## NbAl3 (I4/mmm), Bi migration by the vacancy mechanism, on Al's site, paired with a vacancy of Al, rich limits set by the pure elements or spontaneous vacancies, ignoring other compounds
PBEsol on r2SCAN geometries results
remark: the same calculation in r2SCAN missed its lab check; diffusion in real samples may be far faster
activation energy for diffusion including vacancy formation in the niobium-rich limit: 1.94 eV
activation energy for diffusion including vacancy formation in the aluminum-rich limit: 2.50 eV

## GeAsSe (Pnna), point defect Cl(Se), dopant-favourable growth limit, (Δμ_Cl, Δμ_Se) = (-1.43, -0.5) eV with respect to the elements
r2SCAN+rVV10 with HSE06 band edges results
remark: not checked against measurements
defect formation energy at the valence band maximum (q = -3): 7.45 eV

## tungsten mononitride (WN) (Pm-3m), sulfur trapped by the nitrogen vacancy
RPBE on rescaled r2SCAN geometries results
remark: not checked against measurements; the lowest interstitial has a host atom off its site, which may take a high barrier to reach; in the undisturbed crystal it would dissolve less, bind to vacancies more strongly and perhaps move faster
base-10 logarithm of the number of vacancies per host atom needed to bind half of the sulfur atoms at 100 °C: -45.2
base-10 logarithm of the number of vacancies per host atom needed to bind half of the sulfur atoms at 400 °C: -24.9
base-10 logarithm of the number of vacancies per host atom needed to bind half of the sulfur atoms at 800 °C: -15.5

## reactant complex of the gas-phase abstraction Rh(cod)Cp + Br → Rh(cyclo[CH2CH2CHCHCH2CHCHCH])Cp + HBr, doublet; cod: 1,5-cyclooctadiene
PBE0-D3(BJ)//ωB97X-D3(BJ) results
remark: not checked against measurements
enthalpy relative to the separated reactants at 298 K: -107.5 kJ mol⁻¹

## amorphous InGaZnO4 with 6.9 OH per nm², band of the Mo-O stretch of OH bonded to Mo (mixed with the bend of OH bonded to Ga; Mo-O stretch of O bonded to Ga and Mo; one mode per cell) at the reacting site after the step O-MoO2Cl* + H2O → O-MoO2(OH)* + HCl (earlier: MoO2Cl2 binds at O-H and loses Cl as HCl), 1.2 nm² cell
r2SCAN+rVV10 results
remark: one small patch, and a learned potential made the glass; the product may have lower forms
d_avg of the bonds involved in the stretching mode: 1.832 Å
interatomic force constant along the bond axis, from the Cartesian Hessian: 26.7 eV/Å²
relative contribution of the named vibration to the band: 28 %

## In-Ga-Zn oxide (amorphous, 3:2:1 metal atomic ratio), O atom (bonded to 3 In at 2.06 to 2.13 Å), sample 6, generated by quenching, no defect introduced
HSE06 on r2SCAN geometries results
remark: such values missed their lab check; a learned potential made the glass
oxygen-17 quadrupolar coupling C_Q: 5.75 MHz

## (2×2) adatom and rest-atom reconstruction of bare Si(111), Cl atom (in BCl2; bonded to B; one of 2 alike) of reacted BCl3 (split into BCl2 (on Si) and Cl (on Si)), coverage 0.65 × 10¹⁴ cm⁻²
HSE06 ΔSCF on r2SCAN+rVV10 geometries results
remark: not checked against measurements; the real surface's full reconstruction is left out; other products may be lower; less sure, as electrons probably drifted into a level that the hole pulls down
Cl 2p3/2 binding energy shift relative to Cl bonded to B in gas-phase BCl3: -2.28 eV

## interstitial-type Cl defect near the boundary of non-crystalline HfO2 on non-crystalline InGaZn4O7, 3.2 Å into the amorphous InGaZn4O7 from interface 2, bonded to 3 Hf + 1 In + 1 Zn at charge +3, bonded to 2 Zn at charge -1
DFT-HSE06 results
remark: one site in one model; a metastable level; this method missed its lab check
ε(0/-1) − E_VBM, a-InGaZn4O7: 1.43 eV
E_c − E(0/-1), amorphous InGaZn4O7: 1.05 eV
ε(0/-1) − E_VBM, a-HfO2: 1.45 eV
E_c − E(0/-1), amorphous HfO2: 4.10 eV

## In-Ga-Zn oxide (amorphous, 2:1:1 metal atomic ratio), O atom (bonded to 4 In; 2.70 Å from the defect) at an O vacancy holding two H (charge +2; as one H on metal and a hydroxyl; the missing O was bonded to 1 In, 2 Ga and 1 Zn; nearest metals Ga at 1.7 Å, Zn at 2.0 Å, In at 2.2 Å, Ga at 2.9 Å and In at 3.8 Å)
HSE06 on r2SCAN geometries results
remark: such values missed their lab check; a learned potential made the glass
oxygen-17 quadrupolar coupling C_Q: -1.51 MHz

## a (001) superlattice of perovskite SrZrO3 and BaZrO3, 1 and 1 cation planes in turn, stress-free, space group P21/m, pseudocubic axes a ≤ b
DFT (LDA) results
remark: the same calculation in PBEsol on the r2SCAN+rVV10 structure missed its lab check
optical dielectric constant along the a axis: 4.79
bb component of the electronic dielectric tensor: 4.82
electronic (ion-clamped) permittivity along c: 4.81

## SiH2I2 on Ni/Si-terminated NiSi(111) with 1.7 preadsorbed CH2CHCH2 per nm², periodic surface cell of 1.16 square nanometres
optB88-vdW//rev-vdW-DF2 results
remark: the same calculation in rev-vdW-DF2 missed its lab check on clean surfaces; an adsorbed state may be short-lived; it may split as it lands
adsorption energy, with more negative values meaning stronger binding: -0.74 eV

## indium gallium oxide (amorphous, 3 In per 1 Ga), O atom (neighbours Ga at 1.88 Å (which has 4 O), Ga at 2.15 Å (6 O), In at 2.18 Å (6 O), In at 2.38 Å (6 O)), defect-free quenched configuration #5, spectral broadening 1 eV, measured ZnO peak used as the energy calibration standard
r2SCAN with a full core hole results
remark: such values missed their lab check; a learned potential made the glass
O K-edge absorption threshold (taken at a cross-section of 0.25 Mb): 532.08 eV
centroid energy of the O K-edge absorption spectrum between 528 and 548 eV: 538.28 eV
O K-edge XAS peak position (1st of 3 peaks): 534.7 eV
photon energy of O K-edge absorption peak 2 of 3: 538.4 eV
oxygen K-edge NEXAFS peak position (3rd peak out of 3): 541.0 eV